According to SCAN+rVV10, ScVIr6 (space group P4/mmm) (remark: doubtful: it includes the strain energy of another functional's geometry) has an E_f of -0.7 eV/atom.
At the MS1 level, Cr6InP (space group Pm-3) shows an E_f of 0.3 eV/atom.